Within r2SCAN, boron-doped wurtzite AlN (8.33% of cation sites) with dopants filling consecutive basal planes in turn (stress-free conditions, Al44B4N48 computational cell, concerted polarization reversal of the whole cell via the layered hexagonal geometry) is found to have a switched charge density along c divided by two (Ps) of 139.4 μC cm⁻².